First-principles data

Task: estimate the GGA-PBEsol result for Ni2PtTiSi4 [Pm, No. 6].
Answer: avg. NN distance at the Ti site (13 neighbors) 2.880 angstrom